tetragonal CuAgB₂S₄ in I4̄
functional: DFT-LDA
remark: doubtful: it includes the strain energy of another functional's geometry
mixing enthalpy with respect to I4̄2d CuBS₂ and I4̄2d AgBS₂: 28.43 meV/atom